DFT results

We ran PET-OMat-S+D3(BJ) (machine-learned potential) on Hf₂SnS₅Se (space group Cm) and found that its lowest optical phonon at the zone centre (negative if imaginary) is 41.46 cm⁻¹.
When BaIn₄Ge₂ (space group P4₂/mnm) is calculated with DFT (PBEsol), the lowest optical phonon at the zone centre (negative if imaginary) is 27.24 cm⁻¹.
When PtNi₂Cu₅ (space group I4/mmm) is calculated with EAM (force field), the lowest optical phonon at the zone centre (negative if imaginary) is 105.8 cm⁻¹.
When Ti₂Nb₂C₃N (space group R3̄m) is calculated with SevenNet-0 (machine-learned potential), the lowest optical phonon at the zone centre (negative if imaginary) is 94.39 cm⁻¹.